Computed values

Calculations on the band of the O-H stretch of weakly hydrogen-bonded OH bonded to Si (2 modes per cell) at the reacting site before the step B-O-H* + HfCl4 → B-O-HfCl3* + HCl (earlier: BCl3 binds at O-H and loses Cl as HCl, then H2O replaces the grafted group's Cl with OH, releasing HCl (twice)) on hydroxylated α-cristobalite SiO2(101) (single silanols, 4.9 OH/nm²) (1.6 nm² per periodic cell) with r2SCAN+rVV10 (remark: such values missed their lab check in r2SCAN+rVV10) yield a lower end of the band's harmonic frequency range of 3742 1/cm and an upper end of the band's harmonic frequency range of 3759 1/cm.